First-principles data

Formula  Space group  Case  Functional  Result
wurtzite ZnS  -  +2.25% uniaxial strain along [1-100]  DFT-PBEsol  strain energy per atom 2.672 meV/atom; uniaxial stress (+ tensile, − compressive) 2.110 GPa
Cu2InGaS4  I-4  -1.5% uniaxial strain along [110]  DFT (LDA)  average volume per atom 19 A^3/atom
TaRu₃Ge₂  P4/mmm  -  HSEsol  calculated bandgap 0.0 eV
Ni₄GaGe₃  Im-3m  -  DFT (LDA)  DOS near EF (about ±0.2 eV) 0.432 states/eV per atom